Simulation summary

1. NiPt12Cu6 (R-3): r²SCAN main component Vzz of the EFG tensor at Ni 5.62 ×10²¹ V/m², unsigned quadrupole coupling constant (QCC) of Ni 22.0 MHz, Ni NQR frequency ν_NQR (highest line) 11.0 MHz
2. KIrV2O8 (C2/m): r²SCAN unsigned quadrupole coupling constant (QCC) of Ir 235 MHz, Ir NQR frequency ν_NQR (highest line) 126 MHz
3. InP, interstitial Ti: DD-RSH-CAM zero-phonon transition energy for electron capture by the q = +3 defect 1.03 eV, E_rel (e⁻ capture at q = +3) 0.21 eV, average phonon energy ⟨ħω⟩ for electron trapping at a defect of charge +3 35 meV, free-to-bound emission peak (radiative electron capture, initial q = +3) 0.82 eV, free-to-bound emission linewidth at 300 K (electron capture in charge state +3) 0.26 eV
4. MgRhOsO6 (P4_2nm), 189Os Mössbauer spectrum: r²SCAN signed quadrupole coupling constant (QCC) of Os -13.49 mm/s, main component Vzz of the EFG tensor at Os -18.9 ×10²¹ V/m², asymmetry parameter of the electric field gradient at Os 0.66
5. YSbS3 (P21/m), interstitial H: DD-RSH-CAM (+/−) thermodynamic transition level above the valence band edge 1.15 eV, (+/−) thermodynamic transition level below the conduction band edge 0.32 eV
6. CaPdAu2Ga4 (R-3m): r²SCAN main component Vzz of the EFG tensor at Au 25.9 ×10²¹ V/m², asymmetry parameter of the electric field gradient at Au 0.00, unsigned quadrupole coupling constant (QCC) of Au 343 MHz, Au NQR frequency ν_NQR (highest line) 171 MHz
7. Sr2AuRhO6 (C2/m): r2SCAN + SOC MAE density 1.45 MJ/m³, anisotropy energy E_ani 1.2 meV per magnetic atom
8. Rb3IrO6 (P4/mnc), 193Ir Mössbauer spectrum: r²SCAN quadrupolar splitting for Ir 0.68 mm/s, main component Vzz of the EFG tensor at Ir 4.40 ×10²¹ V/m², asymmetry parameter of the electric field gradient at Ir 0.00